{"compound": "interface of Si1−xGex (x = 0.375) with Si1−xGex (x = 0.8125) grown on Si0.75Ge0.25(001)", "method": "HSE06 with spin–orbit coupling", "conduction band lineup (Si0.1875Ge0.8125 measured from Si0.625Ge0.375) [eV]": 0.174, "valence band lineup (Si0.625Ge0.375 measured from Si0.1875Ge0.8125) [eV]": -0.458, "theoretical Eg(Si0.625Ge0.375) [eV]": 0.976, "theoretical Eg(Si0.1875Ge0.8125) [eV]": 0.692}
{"compound": "interface of InxGa1−xSb (x = 0.1875) with InxAl1−xSb (x = 0.4375) grown on In0.125Al0.875Sb(001)", "method": "HSE06 with spin–orbit coupling", "conduction band lineup (In0.4375Al0.5625Sb measured from In0.1875Ga0.8125Sb) [eV]": 0.641, "valence band lineup (In0.1875Ga0.8125Sb measured from In0.4375Al0.5625Sb) [eV]": 0.204, "theoretical Eg(In0.1875Ga0.8125Sb) [eV]": 0.327, "theoretical Eg(In0.4375Al0.5625Sb) [eV]": 1.17}
{"compound": "interface of ZnxCd1−xTe (x = 0.0625) with Cd0.6875Mg0.3125S0.25Te0.75 grown on CdTe(001)", "method": "HSE06 with spin–orbit coupling", "conduction band lineup (Cd0.6875Mg0.3125S0.25Te0.75 measured from Zn0.0625Cd0.9375Te) [eV]": 0.00937, "valence band lineup (Zn0.0625Cd0.9375Te measured from Cd0.6875Mg0.3125S0.25Te0.75) [eV]": 0.217, "theoretical Eg(Zn0.0625Cd0.9375Te) [eV]": 1.27, "theoretical Eg(Cd0.6875Mg0.3125S0.25Te0.75) [eV]": 1.50}
{"compound": "interface of β-(InxGa1−x)2O3 (x = 0.125) with β-Al0.5In0.25Ga1.25O3 grown on β-In0.25Ga1.75O3(−201)", "method": "a dielectric-dependent hybrid with spin–orbit coupling", "conduction band lineup (β-Al0.5In0.25Ga1.25O3 measured from β-In0.25Ga1.75O3) [eV]": 0.317, "theoretical Eg(β-In0.25Ga1.75O3) [eV]": 4.76, "theoretical Eg(β-Al0.5In0.25Ga1.25O3) [eV]": 5.01}